PbClBr(110) surface in Pnma, No. 62 (7.8 Å thick) was studied in HSE06, where its theoretical band gap equals 4.26 eV.
Within HSE06, BaGa<sub>2</sub>Si<sub>2</sub>(110) surface in Cmcm, No. 63 (11.9 Å thick) is found to have a theoretical band gap of 0.00 eV.
Within SevenNet-l3i5 (machine-learned potential), La substituting for Ca in Ba3CaPd in R-3m (1 in 7) is found to have a substitution energy of 0.59 eV.
Within r²SCAN, the point defect Fe<sub>Si</sub> (site 1 of 2) in y-YDS (1 of 8 replaced) (remark: doubtful) is found to have a theoretical widest gap near the Fermi level of 2.127 eV.
Within N12, the (010) face of discandium trisulfide (Sc<sub>2</sub>S<sub>3</sub>) in C2/c, No. 15 (21.7 Å thick) is found to have an electron affinity of 4.27 eV.
K<sub>2</sub>NbRuO<sub>6</sub> in Fm-3m, No. 225 was studied in mBEEF, where its density of states within about 0.4 eV of the Fermi level equals 0.505 states/eV per atom.
Zr<sub>2</sub>Ta<sub>2</sub>Rh(101) surface in I4/mmm, No. 139 (13.0 Å thick) was studied in PBEsol, where its surface energy equals 2.43 J/m².
Within LC-ωPBE, ScAgHfS<sub>4</sub> in Imma, No. 74 is found to have a theoretical band gap of 6.23 eV.